DFT results

| compound | symmetry | system | method | remark | surface energy [J/m²] |
|---|---|---|---|---|---|
| tetragonal Sr2Cu | #140 | (101) face, slab thickness = 10.3 Å | PET-MAD-S 1.6 (machine-learned potential) | - | 0.4 |
| orthorhombic Mg2Cd3Se2Te3 | #44 | (100) face, slab thickness = 8.9 Å | SevenNet-0 (machine-learned potential) | doubtful: the cells may differ in a second way, such as a distortion that only some of them made, so their differences needn't come from the stated change | 0.2 |
| orthorhombic Ga5PAs3Sb | #44 | (010) face, slab thickness = 8.1 Å | r2SCAN+D3(BJ) | doubtful: it includes the strain energy of another functional's geometry | 0.8 |
| tetragonal LaIr2Al2 | #129 | (100) face, slab thickness = 12.8 Å | MS-B86bl | doubtful: it includes the strain energy of another functional's geometry | 1.6 |
| cubic Ti2WAl | #225 | (110) face, slab thickness = 11.1 Å | EAM (force field) | - | 1.4 |
| tetragonal ScHfIr2 | #139 | (100) face, slab thickness = 8.8 Å | DFT (r2SCAN) | - | 1.9 |
| monoclinic Pt3Sn4 | #12 | (001) face, slab thickness = 5.4 Å | mBEEF | doubtful: it includes the strain energy of another functional's geometry | 0.7 |
| tetragonal YZrGe | #139 | (001) face, slab thickness = 7.9 Å | hybrid DFT (HSE06) | doubtful: it includes the strain energy of another functional's geometry | 0.9 |
| orthorhombic ScTiGe4 | #38 | (010) face, slab thickness = 5.6 Å | hybrid DFT (HSE06) | doubtful: it includes the strain energy of another functional's geometry | 1.7 |
| monoclinic Cu2ZnSnSeTe3 | #8 | (010) face, slab thickness = 12.7 Å | hybrid DFT (HSE06) | doubtful: it includes the strain energy of another functional's geometry | 0.5 |
| Tm | Fm-3m | (001) surface, 7.5 Å film | DFT (r2SCAN) | doubtful | 0.8 |
| trigonal Mg3Pd4Al2 | #164 | (11-20) face, slab thickness = 8.7 Å | HSE03 | doubtful: it includes the strain energy of another functional's geometry | 1.2 |